Simulation summary

Q: What does HSE06 + spin-orbit coupling give for Ag$_2$BaS$_2$Se$_2$Sn in C2, No. 5?
A: The Seebeck coefficient S (undoped, DOS scattering, 600 K) is -442 μV/K and the Seebeck coefficient S (undoped, DOS scattering, 900 K) is -274 μV/K.

Task: estimate the r2SCAN and HSE06 result for Ba$_4$Cu$_6$La$_2$O$_{13}$ in Fmmm, No. 69.
Answer: static relative permittivity 15.8

Q: What does r2SCAN + spin-orbit coupling give for holes in La3BiTe3 in R-3 (remark: The undoped crystal's own electrons and holes change the coefficient by 10 μV/K or more up to 10¹⁹ per cm³ at 600 K and up to 10²⁰ at 900 K, and the second set's often at heavier doping and lower temperature too. Those values, of which some even have their sign reversed, hang on the gap, and on giving electrons and holes the same relaxation time. r2SCAN usually makes a gap too narrow. HSE06 gives these bands a gap of 0.49 eV)?
A: The Seebeck coefficient α for a doping density of 1e+18/cm³ at 900 K is -73 μV/K, the Seebeck coefficient α for a doping density of 1e+19/cm³ at 900 K is 8 μV/K, the Seebeck coefficient α for a doping density of 1e+20/cm³ at 900 K is 226 μV/K and the Seebeck coefficient α for a doping density of 1e+21/cm³ at 900 K is 86 μV/K.

Task: estimate the r²SCAN result for La3YO6 in R-3.
Answer: average linear thermal expansion coefficient at 300 K 7.4 ×10⁻⁶ K⁻¹, linear thermal expansivity α averaged over the range 300–1000 K 8.3 ×10⁻⁶ K⁻¹, direction-averaged linear thermal expansivity at 300 K from a full quasi-harmonic calculation 7.6 ×10⁻⁶ K⁻¹, average Gruneisen parameter at 300 K 1.34, thermal pressure coefficient at 300 K 2.7 MPa/K and zero-point lattice expansion ΔV/V 0.53 % of volume

Task: estimate the r²SCAN result for BeS$_2$Zn in I$\bar{4}$2d, No. 122.
Answer: avg. on-site spring constant k of Zn 121 N/m, avg. on-site spring constant k of Be 133 N/m and avg. on-site spring constant k of S 177 N/m

Q: What does r²SCAN give for Sn4Se3S in Pm?
A: The powder d$_{eff}$ is 8.89 pm/V, the maximum second-order NLO coefficient d for co-polarized fundamental and SH waves is 14.1 pm/V and the Miller's delta is 0.004 pm/V.

Q: What does r2SCAN+rVV10 give for BiS2 in C2/m?
A: The one-dimensional rms displacement of Bi atoms at 298 K is 0.121 Å and the one-dimensional rms displacement of S atoms at 298 K is 0.109 Å.

Q: What does r²SCAN give for BaMn$_2$O$_8$ in Fddd, No. 70?
A: The atomic volume is 13.4 Å3/atom.

Q: What does HSE06 + spin-orbit coupling give for holes in AuSnAs in C2?
A: The peak thermoelectric power factor per relaxation time at 300 K is 9.5 ×10¹⁰ W/(m K² s), the peak thermoelectric power factor per relaxation time at 600 K is 35 ×10¹⁰ W/(m K² s) and the peak thermoelectric power factor per relaxation time at 900 K is 65 ×10¹⁰ W/(m K² s).

Task: estimate the r²SCAN result for Mo$_9$Se$_{11}$ in P6$_3$/m, No. 176 (temperature: 300 K).
Answer: median mean free path of heat-carrying phonons 61 nm, median group speed of heat-conducting phonon modes 1.9 km s⁻¹ and median relaxation time τ of the heat carriers 28 ps

Task: estimate the r2SCAN+rVV10 result for GeMnSe$_3$ in R$\bar{3}$, No. 148 (temperature: 600 K).
Answer: frequency below which phonons contribute 50% of κ$_L$ 46 cm-1 and frequency below which phonons contribute 90% of κ$_L$ 77 cm-1

Task: estimate the r²SCAN result for B$_2$Ba$_2$O$_6$Zn in R$\bar{3}$m, No. 166.
Answer: highest polar LO phonon frequency 1323 cm-1

Task: estimate the r2SCAN + spin-orbit coupling result for positive charge carriers (holes) in Ge$_2$O$_7$Ta$_2$ in Cmc2$_1$, No. 36.
Answer: Seebeck coefficient α for a doping density of 1e+18/cm³ at 300 K 600 μV/K, Seebeck coefficient α for a doping density of 1e+19/cm³ at 300 K 401 μV/K, Seebeck coefficient α for a doping density of 1e+20/cm³ at 300 K 204 μV/K and Seebeck coefficient α for a doping density of 1e+21/cm³ at 300 K 59 μV/K

Q: What does HSE06 + spin-orbit coupling give for electrons in Ba2YO3F in P4/nmm?
A: The Seebeck coefficient α for a doping density of 1e+18/cm³ at 300 K is -470 μV/K, the Seebeck coefficient α for a doping density of 1e+19/cm³ at 300 K is -275 μV/K, the Seebeck coefficient α for a doping density of 1e+20/cm³ at 300 K is -99 μV/K and the Seebeck coefficient α for a doping density of 1e+21/cm³ at 300 K is -21 μV/K.

Task: estimate the r2SCAN+U result for RbFe2F6 in Pnma.
Answer: one-dimensional rms displacement of Rb atoms at 298 K 0.164 Å, one-dimensional rms displacement of Fe atoms at 298 K 0.093 Å and one-dimensional rms displacement of F atoms at 298 K 0.130 Å

Q: What does HSE06 + spin-orbit coupling give for conduction-band electrons in GeSSe in Pmm2, No. 25?
A: The Seebeck coefficient α for a doping density of 1e+18/cm³ at 300 K is -351 μV/K, the Seebeck coefficient α for a doping density of 1e+19/cm³ at 300 K is -174 μV/K, the Seebeck coefficient α for a doping density of 1e+20/cm³ at 300 K is -73 μV/K and the Seebeck coefficient α for a doping density of 1e+21/cm³ at 300 K is -30 μV/K.